Simulation summary

InGaZnO4 (amorphous), O atom (bonded to 2 In and 1 Ga; 3.37 Å from the defect) at interstitial H (charge -1; as a hydroxyl; nearest metals Ga at 2.7 Å, In at 2.8 Å, In at 2.8 Å, Zn at 2.9 Å and In at 2.9 Å)
functional: r2SCAN
remark: such values missed their lab check; a learned potential made the glass; it may ionize in a larger cell; metals trap two of the electrons, and in HSE06 such forms are almost never as stable as charge +1
electric quadrupole coupling constant C_Q of the O-17 nucleus: 4.47 MHz
asymmetry parameter η of the electric field gradient tensor: 0.35